Simulation summary

1. sodium indium aluminum selenide Na₂InAlSe₄ (I4̄): HSE06 computed smallest direct gap 3.001 eV, hole mass (harmonic mean over directions) 0.635 m_e
2. TaRu intermetallic (P4/nmm): SCAN+rVV10 formation energy -0.23 eV per atom